Simulation summary

Within ωB97M-V//ωB97X-D3(BJ), gaseous Pt(OH)(acac)⁻ (anion of: (acetylacetonato)(hydroxo)platinum) is found to have a ground-state multiplicity of 2. Within ωB97M-V//ωB97X-D3(BJ), gaseous Ru(SiHCl2)Cl3 is found to have a ground-state multiplicity of 3. Within ωB97M-V//ωB97X-D3(BJ), gaseous Rh(OH)2F4 is found to have a ground-state multiplicity of 4. gaseous Co(N(CH3)2)(tmeda)Cl (tmeda: tetramethylethylenediamine) was studied in ωB97M-V//ωB97X-D3(BJ), where its ground-state multiplicity equals 4. Within ωB97M-V//ωB97X-D3(BJ), gaseous RhOCl(PF3)2 (remark: a species has a lower, rearranged form) is found to have a ground-state multiplicity of 3. gaseous WH3Cl2 was studied in ωB97M-V//ωB97X-D3(BJ), where its ground-state multiplicity equals 2. gaseous Ni(SiClF2)Cl was studied in ωB97M-V//ωB97X-D3(BJ), where its ground-state multiplicity equals 1. gaseous Ir(HCOO)Cl2 was studied in ωB97M-V//ωB97X-D3(BJ), where its ground-state multiplicity equals 3. Within ωB97M-V//ωB97X-D3(BJ), gaseous Ni(tmeda)F2 (tmeda: tetramethylethylenediamine) is found to have a ground-state multiplicity of 3. gaseous Ta(CH3O)4(HCHO) was studied in ωB97M-V//ωB97X-D3(BJ), where its ground-state multiplicity equals 2. Within ωB97M-V//ωB97X-D3(BJ), gaseous Rh(CH3C(O)O)Cl2 is found to have a ground-state multiplicity of 3. gaseous Pt(OH)F5 was studied in ωB97M-V//ωB97X-D3(BJ), where its ground-state multiplicity equals 3.